DFT results

- GeSc2Se2S2 (Imm2): r²SCAN0 (remark: doubtful: it includes the strain energy of another functional's geometry) energy of mixing from GeSc2Se4 and GeSc2S4 in the I-4m2 structure 12.17 meV/atom
- GeSc2Se3S (Imm2): LDA (remark: doubtful: it includes the strain energy of another functional's geometry) energy of mixing from GeSc2Se4 and GeSc2S4 in the I-4m2 structure 5.483 meV/atom